Calculated properties

* full-Heusler NbFe₂Al(110) surface (Fm3̄m), film thickness 6.3 Å: DFT-PBEsol (remark: doubtful: it includes the strain energy of another functional's geometry) surface energy 2.90 J/m²
* B1 lanthanum monotelluride(001) surface, film thickness 13.0 Å: RPBE (remark: doubtful: it includes the strain energy of another functional's geometry) surface energy 0.22 J/m²
* TiTaC2 (R-3m), (11-20) surface, 7.7 Å film: DFT-PBEsol surface energy 3.85 J/m²
* orthorhombic SrBiO₂Cl(100) surface (Cmcm), film thickness 11.4 Å: DFT (r2SCAN) surface energy 0.97 J/m²